Computed values

* adsorbate-free Rh (111) facet, Si atom (bonded to 3 Cl and Si; one of 2 alike) of intact adsorbed Si2Cl6, adsorption density 1.01 nm⁻²: r2SCAN+rVV10 (remark: at best metastable, as a reacted form is lower) shortest bond length Si-Cl 2.06 Å, longest bond length Si-Cl 2.07 Å, bond length Si-Si 2.36 Å, height above the adsorbate-free surface's top heavy atom 3.2 Å
* bare Si(100) in the p(2×2) buckled-dimer reconstruction, Si atom (in Cl5Si2; bonded to 2 Cl and Si, and to Si of the surface) of reacted Si2Cl6 (split into Cl5Si2 (on Si) and Cl (on Si)), adsorption density 0.85 nm⁻²: r2SCAN+rVV10 (remark: other products may be lower) shortest bond length Si-Cl 2.05 Å, longest bond length Si-Cl 2.07 Å, bond length Si-Si 2.35 Å, bond length Si-Si (to the surface) 2.33 Å, height above the adsorbate-free surface's top heavy atom 1.8 Å